crystal, space group, system, experimental value, theory, result
hexagonal FePb, P6/mmm, -, -, DFT-PBEsol, magnetic moment 1.12 μB/atom
rhombohedral perovskite LaAlO3, -, "+2% [11-20] uniaxial strain, lateral dimensions fixed", "unstrained LaAlO3 (perovskite, R-3c): band gap = 5.6 eV", DFT-HSE06, calculated smallest direct gap 5.106 eV
SrGaAlTe4, P4/nbm, -, -, mBEEF, volume 34.6 Å³/atom
orthorhombic BaPb3S4, Cmmm, "+1.6% [010] uniaxial strain, lateral dimensions fixed", -, DFT (LDA), calculated band gap 0.85 eV
tetragonal YZrSb, P4/nmm, -, -, DFT-PBEsol, bulk modulus 90 GPa
tetragonal La2Co2GeSi, P4mm, -, -, N12, magnetic moment 0.11 μB/atom
monoclinic KSePS, Cc, -, -, DFT-r2SCAN, calculated band gap 1.90 eV
tetragonal Mg2HfIn, P4/mmm, -, -, r2SCAN+SOC, volume 21.0 Å³/atom
TiTa3, P4/nmm, -, -, DFT-HSE06, volume 18.0 Å³/atom
monoclinic MgCdHgS3, Cm, -, -, DFT-r2SCAN, density 4.873 g/cm³; mean distance to the nearest neighbour 2.484 Å; lattice constant a 13.63 Å; lattice constant b 4.128 Å; lattice constant c 5.800 Å; β of the conventional cell 115.2 °
BaCaS2, R-3m, +0.8% biaxial strain in the (0001) plane, -, LAK, volume 28.7 Å³/atom
chalcopyrite CuAlTe2, -, -, band gap = 2.06 eV, optB86b-vdW+U, calculated smallest direct gap 1.434 eV